Simulation summary

With DFT-PBE, we obtain for Dy3Ir2Ni3 [P63/mmc] a cell parameter a of 4.958 Å and a lattice parameter c of 13.19 Å.

With DFT-PBEsol, we obtain for KHg2 [Imma, No. 74] (-1.2% [100] uniaxial strain) a density of states N(E) averaged over approximately EF ± 0.2 eV of 0.509 states/eV per atom.